tetragonal PbSn4S5 (space group #139), (001) biaxial strain, ε = -0.8% | DFT (PBEsol) | lattice strain perpendicular to the (001) planes: 0.161 %
tetragonal HfZr3N4 (space group #123), (001) biaxial strain, ε = +1.2% | DFT (PBE) | lattice strain perpendicular to the (001) planes: -0.566 %
tetragonal dimolybdenum nitride (space group #141), (001) biaxial strain, ε = -1.5% | DFT (PBEsol) | lattice strain perpendicular to the (001) planes: 1.541 %
tetragonal TiWAl6 (space group #123), (001) biaxial strain, ε = -1.6% | DFT (PBE) | lattice strain perpendicular to the (001) planes: 0.653 %